Calculated properties

Y3Sc2GaN6 [P3m1]; HSE06; calculated smallest direct gap: 1.926 eV
PdRu [P-3m1]; PBEsol; resistivity from phonons at 300 K (in the basal plane): 9.747 μΩ cm; resistivity from phonons at 300 K (along c): 14.72 μΩ cm; electron-phonon coupling constant λ: 0.429; electrons' mean free path at 300 K: 7.033 nm
GeBi2S2Te2 [R3m]; r²SCAN+rVV10; lowest optical phonon at the zone centre (negative if imaginary): 31.70 cm⁻¹
Ga5AlSb6 [R3]; r2SCAN; hole mass (harmonic mean over directions): 0.096 m_e
BiSb3S6 [Cm]; rVV10; mean distance from the S site to its first shell of neighbours: 2.857 Å
RuTeF [P3m1]; rVV10; lowest optical phonon at the zone centre (negative if imaginary): 129.9 cm⁻¹
MoPtO4 [I41md]; r2SCAN; density of states within about 0.4 eV of the Fermi level: 0.551 states/eV per atom
W2TiCN2 [P3m1]; HSE06; bulk modulus: 360 GPa
MgBiSbF12 [P1]; vdW-DF2; energy of mixing from MgBi2F12 and MgSb2F12 in the P-1 structure: 0.636 meV/atom
InSb [P4/nmm]; r²SCAN+D3(BJ) (remark: doubtful); mean Fermi velocity: 5.408 10⁵ m/s
CuVN [P4/nmm], pressurized to 12 GPa; HSE06; density of states within about 0.2 eV of the Fermi level: 0.376 states/eV per atom
Ca2HfZrSbP3 [Pm], -1% biaxial strain in the (001) plane; r2SCAN; calculated band gap: 0.00 eV
Ga4PAs2Sb [I-4]; PBEsol (remark: without LO-TO splitting); highest zone-center phonon frequency: 334 cm⁻¹
YTlSTe [R3m]; PBEsol; static dielectric constant: 21.2
AlB2-type HfB2 [P6/mmm], -1% uniaxial strain along [1-100]; r2SCAN; mean transverse strain: 0.153 %
CuScOSe [P4/nmm]; DD-RSH-CAM; calculated band gap: 2.57 eV
Zr3GeO8 [P-43m]; PBEsol (remark: without LO-TO splitting); highest zone-center phonon frequency: 727 cm⁻¹
KRb3Br4F4 [Amm2]; HSE06; hole mass (harmonic mean over directions): 2.099 m_e; shear modulus (Hill average): 6.82 GPa; Young's modulus (Hill average): 18.29 GPa; highest zone-centre vibration of the computed cell: 296.3 cm⁻¹; energy of mixing from KBrF and RbBrF in the I4/mmm structure: 2.919 meV/atom; Poisson's ratio (Hill average): 0.342
SnGeSi2O8 [Cmmm]; r2SCAN (remark: without LO-TO splitting); highest zone-center phonon frequency: 892 cm⁻¹
PtAg2 [Cmcm]; LDA (remark: doubtful: it includes the strain energy of another functional's geometry); formation energy: 0.06 eV per atom
Au6Cs2Se3S [Cm], in the unit cell of Fr2Au6Se3S; optPBE-vdW; calculated smallest direct gap: 2.275 eV
Au3AgBa4As2P2 [Imm2]; PET-OMat-S (machine-learned potential); formation energy: -0.87 eV per atom
CoPt2Ni [P2/m], +2.4% biaxial strain in the (001) plane, other dimensions held; HSE06; density of states within about 0.2 eV of the Fermi level: 0.326 states/eV per atom; spin polarisation near the Fermi level: -11.35 %; largest spin moment on one atom: 2.296 μB; energy relative to the unstrained cell: 22.80 meV/atom; mean in-plane stress, positive in tension: 10.30 GPa
CsN2 [I4/mmm]; WC; density of states within about 0.2 eV of the Fermi level: 0.688 states/eV per atom; mean Fermi velocity: 3.673 10⁵ m/s; Drude plasma energy (mean over directions): 3.446 eV; Drude plasma energy (in the basal plane): 2.986 eV; Drude plasma energy (along c): 4.220 eV; resistivity times mean free path, ρλ (mean over directions): 17.25 10⁻¹⁶ Ω m²
ZnPb4S5 [I4]; r2SCAN (remark: doubtful); hole mass (harmonic mean over directions): 0.457 m_e
Zn2Ba2AsSbF2 [P4mm], -1% strain applied along the [100] axis; PBEsol; volume: 21.9 Å³ per atom
In2Al5As4Bi3 [R3m], -0.8% strain applied along the [1-100] axis; HSE06; volume: 28.1 Å³ per atom
ZrScInAl [I4/mmm]; r2SCAN; density of states within about 0.2 eV of the Fermi level: 0.759 states/eV per atom
Cs6OTe2 [P-3m1]; PBEsol; elastic constant C33: 23.05 GPa; elastic constant C44: 5.69 GPa; Poisson's ratio (Hill average): 0.275; longitudinal speed of sound in a polycrystal: 2.256 km/s; transverse speed of sound in a polycrystal: 1.257 km/s; elastic Debye temperature: 120.9 K
Cu2SrTe2 [P-3m1]; HSE06; lattice constant a: 4.470 Å; lattice constant c: 7.482 Å; density: 6.028 g/cm³; mean distance to the nearest neighbour: 2.789 Å
VTi2C3 [P-3m1]; PBEsol; calculated band gap: 0.00 eV
LiAgRh4 [Pmmm], under +2.4% shear between [010] and [001]; v2-sregTM; calculated band gap: 0.00 eV